First-principles data

crystal; space group; case; functional; upper cut-off frequency enclosing 50% of the integrated spectral thermal conductivity κ(ω) [1/cm]; upper cut-off frequency enclosing 90% of the integrated spectral thermal conductivity κ(ω) [1/cm]
monoclinic Dy2O3; C2/m; at 300 K; r2SCAN meta-GGA; 52; 179
ZnSeO3; P21/c; at 300 K; r2SCAN meta-GGA; 41; 141
manganese chromium oxide (Mn3CrO8); P63mc; 300 K; r²SCAN+U; 88; 176
Sr5SnTe6; C2/m; at 300 K; r²SCAN+rVV10; 40; 93
EuMg2Sb2; P-3m1; at 600 K; r²SCAN+rVV10; 52; 92
LiSrAs; Pnma; at 300 K; r2SCAN meta-GGA; 60; 119
calcium hafnium sulfide (Ca2Hf3S8); C2/m; 300 K; r2SCAN meta-GGA; 35; 96
Pb2OClF; Cmme; 300 K; r2SCAN meta-GGA; 38; 254
Ca2SF2; P-3m1; 300 K; r2SCAN meta-GGA; 106; 228
FeB2O4; P-1; 300 K; r²SCAN+U; 115; 471
ZrNiSn half-Heusler; -; 600 K; r2SCAN meta-GGA; 94; 175
Rh2O3; R-3c; at 600 K; r2SCAN meta-GGA; 103; 229
gadolinium bismuth oxide (Gd3BiO3); C2/m; 600 K; r2SCAN meta-GGA; 42; 140
Ba2GeTe5; Cm; at 300 K; r²SCAN+rVV10; 20; 64
Ca2CdP2; Cmc21; at 300 K; r2SCAN meta-GGA; 42; 156
In2O3; Pbca; at 600 K; r2SCAN meta-GGA; 62; 159
magnesium molybdenum oxide (MgMo2O5); Cmcm; 600 K; r²SCAN+U; 73; 452
gold fluoride (AuF); P21/m; 600 K; r²SCAN+rVV10; 62; 158
ordered Hg0.75Zn0.25S; P-43m; 300 K; r²SCAN+rVV10; 33; 128
Al2(SeO4)3; R-3; 600 K; r2SCAN meta-GGA; 54; 315
yttrium scandium oxide (Y7ScO12); C2/c; 300 K; r2SCAN meta-GGA; 67; 137
delta-AlO(OH); Pmn21; 600 K; r2SCAN meta-GGA; 220; 463
copper gold sulfide (CuAuS4); P2/c; 600 K; r2SCAN meta-GGA; 39; 75
Ba2ZnMoO6; Fm-3m; at 300 K; r2SCAN meta-GGA; 83; 258
CaMo2O4; Fd-3m; at 600 K; r²SCAN+U; 67; 178
rock-salt MgTe; -; 300 K; r²SCAN+rVV10; 41; 88
Sm2OSeF2; P63/m; 600 K; r2SCAN meta-GGA; 52; 136
α-Al; -; 600 K; r2SCAN meta-GGA; 195; 267
NiGeO3; R-3; at 300 K; r²SCAN+U; 87; 210
ordered Sc2Se0.5S2.5; C2/m; 300 K; r2SCAN meta-GGA; 66; 167
magnesium scandium tantalum oxide (Mg2ScTaO6); R3; 600 K; r2SCAN meta-GGA; 71; 196
BiPdSbO6; P312; 300 K; r2SCAN meta-GGA; 66; 229